First-principles data

We ran harmonic transition-state theory on optB88-vdW//rev-vdW-DF2 on the reaction Pt(CH3)2(CO)2* + H* → Pt(CH3)(CO)2* + CH4* on Si-terminated PtSi(011) (axes b < a < c) precovered with 2.5 H per nm² (1.58 nm² of surface per periodic cell) (remark: the same calculation in rev-vdW-DF2 missed its lab check on clean surfaces' barriers; it may split as it lands; may be too fast, as any rise to the separated fragments isn't counted) and found that its base-10 logarithm of the per-site forward rate constant in s⁻¹ at 200 °C and unit coverages is 0.2, its base-10 logarithm of the per-site forward rate constant in s⁻¹ at 300 °C and unit coverages is 2.5 and its base-10 logarithm of the per-site forward rate constant in s⁻¹ at 400 °C and unit coverages is 4.1. When the N_O defect in a-Ga-Zn-O (Ga/Zn = 5/1) (site average, E_F at the conduction-band edge, referenced to ½N₂ and ½O₂) is calculated with HSE06 (remark: a learned potential made the glass; not checked against measurements, and a related check on crystals missed; a single hole may be bound too weakly), the E_f (q = 0) is 4.65 eV. We ran HSE06 on r2SCAN geometries on an In atom (bonded to 5 O; to 6 O without the defect; 2.05 Å from the defect) at an O vacancy (charge +2; the missing O was bonded to 1 In and 2 Ga; nearest metals In at 2.1 Å, Ga at 2.2 Å, Ga at 2.4 Å, Ga at 3.0 Å and Ga at 3.7 Å) in amorphous In-Ga oxide (In:Ga = 1:2) (remark: such values missed their lab check, which had only other elements; a learned potential made the glass; includes a lasting rearrangement of the glass) and found that its C_Q(¹¹⁵In) is 303 MHz. When the ligand transfer F* + Ga(CH3)3 → CH3* + GaF(CH3)2, which hands CH3 to a top Hf atom (originally bonded to 5 F and 1 O) on amorphous HfO₂ with 6.7 F/nm² (simulation cell with a 1.19 nm² cross-section parallel to the surface) is calculated with rev-vdW-DF2//r2SCAN+rVV10 (remark: not checked against measurements; one patch of a glass that a learned potential made; the surface is metastable, as it has a lower form), the adsorption energy of the unreacted molecule (negative = exothermic) is -0.73 eV, the ΔE_r from isolated reactants to desorbed products is 0.91 eV, the reaction energy before product desorption, relative to the separated reactants is -0.36 eV and the energy change on desorption of the gaseous product is 1.27 eV.